First-principles data

Within r2SCAN, CdY₃N in Pm3̄m, #221 is found to have a theoretical band gap of 0.0 eV. SrNi₂F₆ in P3̄1m, #162 was studied in PBEsol+SOC, where its theoretical band gap equals 1.4 eV. Sc₃In₃GaN₇ in R3m, #160 (+1% isotropic strain within the (0001) plane) was studied in HSE03, where its theoretical band gap equals 1.6 eV. A15 triniobium germanide was studied in r²SCAN+SOC, where its theoretical band gap equals 0.0 eV. In the lab, it shows a band gap of 0 eV (A15, a metal, no gap). Ba₂SrH₃O₃Br₃ in R3, #146 was studied in DD-r²SCANH, where its theoretical band gap equals 7.1 eV. Na₂SnTeO₆ in R3, #146 was studied in HSE06, where its theoretical band gap equals 4.4 eV. Ti₆PdSb in Pm3̄, #200 was studied in r2SCAN, where its theoretical band gap equals 0.0 eV. Within HSE06, SrBeAsH in P3m1, #156 is found to have a theoretical band gap of 2.2 eV. SnO₂ (stannic oxide) in C2/m, #12 was studied in HSE06, where its theoretical band gap equals 3.1 eV. Experimentally, SnO2 (P42/mnm) has a band gap of 3.47 eV (298 K). Zr2GaC in C2/m was studied in HSE03, where its theoretical band gap equals 0.0 eV. Within PBEsol, MgSO₄ (magnesium sulphate) in I4̄, #82 is found to have a theoretical band gap of 5.6 eV. Within vdW-DF3-opt2, alpha-lead(IV) oxide (-0.5% [100] uniaxial strain) is found to have a theoretical band gap of 0.0 eV. In the lab, unstrained PbO2 (β, P42/mnm) shows an optical gap of 1.7 eV.